Computed values

[r2SCAN] L10 NiPt (100) surface, Ni termination above Pt and, on the other side, Pt termination above Ni: mean E_surf = 2.23 J/m^2, average isotropic surface stress (positive = tensile) = 0.7 N/m
[r2SCAN] CaLaBiFeO₆ (001) surface (Pc, #7), 2 O termination above BiFe and, on the other side, O termination above CaLa: mean E_surf = 0.79 J/m^2, average isotropic surface stress (positive = tensile) = 1.0 N/m
[r2SCAN] MgRh₃ (101) surface (Imm2, #44), MgRh termination above 2 Rh and, on the other side, 2 Rh termination above MgRh: mean E_surf = 1.92 J/m^2, average isotropic surface stress (positive = tensile) = 1.4 N/m
[r2SCAN] LaNi₂B₂C (001) surface (I4/mmm, #139), B termination above 2 Ni and, on the other side, LaC termination above B: mean E_surf = 1.84 J/m^2, average isotropic surface stress (positive = tensile) = 2.6 N/m
[r2SCAN] Ba₄Bi₃O₁₀ (103) surface (I4/mmm, #139), BiO termination above O and BiO and, on the other side, O termination above Ba: mean E_surf = 0.58 J/m^2, average isotropic surface stress (positive = tensile) = 1.2 N/m
[r2SCAN] novgorodovaite (Ca₂(C₂O₄)Cl₂·2H₂O), (001) slab, 2 H termination above 2 O and, on the other side, Cl termination above Ca: mean E_surf = 0.34 J/m^2, average isotropic surface stress (positive = tensile) = 0.0 N/m
[r2SCAN] SrLaPt₂ (011) surface (Amm2, #38), half a plane of La termination above Sr and, on the other side, half a plane of La termination above Pt: mean E_surf = 1.05 J/m^2, average isotropic surface stress (positive = tensile) = 0.5 N/m
[r2SCAN] Zr₅C₄N (101̄1) surface (R3̄m, #166), half a plane of Zr termination above N and, on the other side, half a plane of Zr termination above C, Zr, C, Zr, C, Zr and C: mean E_surf = 3.31 J/m^2, average isotropic surface stress (positive = tensile) = -0.7 N/m
[r2SCAN] Mo₂MnB₂ (100) surface (P4/mbm, #127), Mn termination above B and, on the other side, B termination above Mo: mean E_surf = 3.18 J/m^2, average isotropic surface stress (positive = tensile) = 2.8 N/m
[r2SCAN] RhAs₃ (110) surface (Im3̄, #204), half a plane of As termination above 2 As: mean E_surf = 1.26 J/m^2, average isotropic surface stress (positive = tensile) = 0.3 N/m
[r2SCAN] Zn₂MoO₄(SeO₃) (P2₁, #4), (001) slab, ZnO termination above O and, on the other side, OSe termination above 2 O: mean E_surf = 0.50 J/m^2, energy of occupied surface states above the valence band maximum = 0.30 eV, unoccupied surface-state depth (E_c − E_ss) = 0.28 eV, average isotropic surface stress (positive = tensile) = -0.4 N/m
[r2SCAN+rVV10] Ba₅P₅I₃ (100) surface (C2/m, #12), P termination above Ba and, on the other side, I termination above P: mean E_surf = 0.34 J/m^2, average isotropic surface stress (positive = tensile) = 0.5 N/m
[r2SCAN] CdZnSeS (101̄2) surface (P3m1, #156), half a plane of Cd termination above Se and, on the other side, half a plane of Cd termination above S: mean E_surf = 0.63 J/m^2, energy of occupied surface states above the valence band maximum = 0.83 eV, average isotropic surface stress (positive = tensile) = 0.1 N/m
[r2SCAN] BaPt₂InSn (001) surface (P2₁/m, #11), half a plane of Ba termination above Pt and, on the other side, half a plane of Ba termination above Sn: mean E_surf = 0.85 J/m^2, average isotropic surface stress (positive = tensile) = 0.5 N/m
[r2SCAN] ZrCo3B2 (R-3m), (10-11) surface, ending in Co over 2 B and, on the other side, ending in 2 B over Zr: mean E_surf = 2.92 J/m^2, average isotropic surface stress (positive = tensile) = 2.9 N/m
[r2SCAN] Sc₂Mg₂PdPt₂Zn (100) surface (P4̄m2, #115), ScMgPdPt termination above ScMgPtZn and, on the other side, ScMgPtZn termination above ScMgPdPt: mean E_surf = 1.28 J/m^2, average isotropic surface stress (positive = tensile) = 1.5 N/m
[r2SCAN+rVV10] Ba₂SmInSe₅ (041) surface (Cmc2₁, #36), half a plane of Se termination above Se and BaSe and, on the other side, half a plane of Se termination above 2 Se: mean E_surf = 0.70 J/m^2, average isotropic surface stress (positive = tensile) = 0.0 N/m
[r2SCAN] PrAlGe (112) surface (I4₁md, #109), Al termination above Pr and, on the other side, Ge termination above Pr: mean E_surf = 0.98 J/m^2, average isotropic surface stress (positive = tensile) = 1.0 N/m
[r2SCAN] IrVO₅ (001) surface (C2/c, #15), O termination above Ir and, on the other side, O termination above VO: mean E_surf = 1.11 J/m^2, average isotropic surface stress (positive = tensile) = 0.5 N/m
[r2SCAN] LaRh₆Ge₄ (101̄0) surface (P6̄m2, #187), half a plane of La termination above 2 Rh and, on the other side, half a plane of La termination above Rh: mean E_surf = 1.85 J/m^2, average isotropic surface stress (positive = tensile) = 2.0 N/m
[r2SCAN] Ta2V2C3 (C2/m), (100) surface, ending in C over Ta and, on the other side, ending in Ta over V: mean E_surf = 3.43 J/m^2, average isotropic surface stress (positive = tensile) = 1.0 N/m
[r2SCAN] YbNi₃ (0001) surface (R3̄m, #166), Ni termination above Yb and, on the other side, Yb termination above 3 Ni: mean E_surf = 1.64 J/m^2, average isotropic surface stress (positive = tensile) = 2.8 N/m
[r2SCAN] MgHfZrPd (001) surface (P4mm, #99), Mg termination above Pd and, on the other side, Zr termination above Hf: mean E_surf = 1.14 J/m^2, average isotropic surface stress (positive = tensile) = 1.1 N/m
[r2SCAN] Sr₂Cu₂CoO₂S₂ (103) surface (I4/mmm, #139), CoO termination above Sr and, on the other side, Sr termination above Cu: mean E_surf = 0.78 J/m^2, energy of occupied surface states above the valence band maximum = 0.32 eV, average isotropic surface stress (positive = tensile) = 1.4 N/m